Calculations on W at an interstitial site in cubic BAs (charge state q = 0) with GGA-PBEsol (remark: from a small supercell, whose images affect the defect strongly; the force constants are rough) yield an isotropic on-site force constant of W of 29.4 eV/Å².